Computed values

Crystal & Space group & Functional & ΔEf [eV/atom] \\
\hline
BaLaInS4 & P21/m & r2SCAN+rVV10 & -1.9 \\
Ti5GaTe2 & I4/mcm & DFT (r2SCAN) & -0.6 \\
CaPd2 & P63/mmc & DFT (r2SCAN) & -0.7 \\
NaPtPaS3 & Cmcm & DFT (r2SCAN) & -1.4 \\
Ti5MnCo4 & P4/mmm & DFT (r2SCAN) & -0.4 \\
Rb4Np3SbTe8 & R-3m & r2SCAN+rVV10 & -1.2 \\
LiCu2SbS4 & I-42m & DFT (r2SCAN) & -0.5 \\
Y11Mg9Ni4 & Cmmm & DFT (r2SCAN) & -0.2 \\